Computed values

Formula  Symmetry  Functional  Remark  ΔE_mix vs. P6/mmm LaPt3Al2 and P6/mmm LaCo3Al2 [meV per atom]
LaCo2PtAl2  Cccm  DFT-HSE06  doubtful: the cell and its end members may not have kept one structure  184.8